monoclinic Ag2 Ga2 S1 Te3 [C2] | MS-PBEl (remark: doubtful: it includes the strain energy of another functional's geometry) | mixing energy relative to AgGaS₂ and AgGaTe₂ in the I4̄2d structure: 23.63 meV atom⁻¹